{"compound": "MgAu2F12", "space_group": "C2/c", "method": "r2SCAN", "modulus of rigidity (G) [GPa]": 16.9, "Young's modulus E [GPa]": 42.5, "lateral contraction ratio ν": 0.25, "theoretical density [g/cm^3]": 5.51, "bulk modulus of elasticity [GPa]": 27.8, "universal anisotropy index A^U": 0.45}
{"compound": "Mn2Pt4Cu3", "space_group": "C2/m", "method": "r2SCAN", "formation energy per atom [eV/atom]": -0.41}
{"compound": "Ba2Au6Ge", "space_group": "P-3m1", "method": "r2SCAN", "Re(ε) at 633 nm": -5.8, "imaginary part of the dielectric constant at a wavelength of 633 nm": 18}
{"compound": "NbPd2Pt", "space_group": "Pmmn", "method": "r2SCAN", "reflectivity at 450 nm [%]": 59, "reflectivity at 550 nm [%]": 57, "reflectivity at 633 nm [%]": 56, "reflectivity at 650 nm [%]": 57}
{"compound": "NdNi2Si2", "space_group": "I4/mmm", "method": "r2SCAN", "DOS at EF [per eV per atom]": 0.61}
{"compound": "TiNb2Se4S2", "space_group": "R3m", "method": "r2SCAN+rVV10", "volume per atom [A^3/atom]": 21.5}
{"compound": "LaAc4N5", "space_group": "I4", "method": "r2SCAN", "formation energy per atom [eV/atom]": -1.35}
{"compound": "MgPd2In4", "space_group": "R-3m", "method": "r2SCAN", "Mg–Pd nearest-neighbor distance [Å]": 2.69, "Pd–In nearest-neighbor distance [Å]": 2.75}
{"compound": "Pt3CuZn4", "space_group": "I4/mmm", "method": "r2SCAN", "Vzz(Cu) [×10²¹ V/m²]": 3.61, "η of the EFG at Cu": 0.00, "magnitude of the Cu quadrupole coupling constant [MHz]": 19.2, "highest Cu NQR frequency [MHz]": 9.61, "Vzz(Zn) [×10²¹ V/m²]": 2.64, "η of the EFG at Zn": 0.69}
{"compound": "plutonium tetrabromide", "space_group": "C2/c", "method": "r2SCAN+rVV10", "effective density of states in the valence band at 300 K [per cm³]": 1.3e+20, "valence-band separation Ev1 − Ev2 within the VBM spin channel [eV]": 0.04, "E_VBM − E_VBM(opposite spin) [eV]": 0.21}
{"compound": "W2CrFe3", "space_group": "R-3m", "method": "r2SCAN", "abs(m_spin) on Fe (SOC) [μ_B]": 2.24}
{"compound": "YNi5P3", "space_group": "Cmcm", "method": "r2SCAN", "Im ε_inter at ħω = 3 eV": 11, "Im ε_inter at ħω = 5 eV": 6.9}
{"compound": "La6Sb3Te2Se", "space_group": "C2/m", "method": "r2SCAN+rVV10", "Se 4p partial density of states at the Fermi level per eV per Se atom": 0.048}
{"compound": "Sr5La5CuNi4O20", "space_group": "P1", "method": "r2SCAN+U", "Cu magnetic moment [μ_B]": -0.83}
{"compound": "CuAl6(PO4)4(OH)8·4H2O", "space_group": "P-1", "method": "r2SCAN", "ratio of bulk to shear moduli (K/G)": 1.41, "longitudinal elastic wave velocity (vl) [km s⁻¹]": 7.55, "sound velocity vT (shear mode) [km s⁻¹]": 4.56, "Debye-averaged speed of sound [km s⁻¹]": 5.04, "Debye characteristic temperature [K]": 740, "minimal lattice thermal conductivity (k_min) [W/mK]": 2.3}
{"compound": "Ag6Au2Al", "space_group": "C2/m", "method": "r2SCAN", "density of states at the Fermi level with spin-orbit coupling [per eV per atom]": 0.26}